First-principles data

[rev-vdW-DF2] CdI2-type FeBr2 in P-3m1, sheet, 5-layer slab: theoretical electronic band gap = 0.00 eV
[BLYP] ordered InAs0.5P0.5 in P3m1, (11-20)-oriented surface, 4.2 Å thin film: CBM depth below vacuum = 3.30 eV